DFT results

- amorphous InGaZnO4, In atom (bonded to 5 O; 3.83 Å from the defect) at interstitial H (charge +1; as a hydroxyl; nearest metals Ga at 2.5 Å, Ga at 2.6 Å, In at 2.6 Å, Ga at 2.9 Å and Zn at 3.1 Å): LAK on r²SCAN geometries (remark: such values missed their lab check, which had only other elements; a learned potential made the glass) C_Q (e²qQ/h) of ¹¹⁵In 207 MHz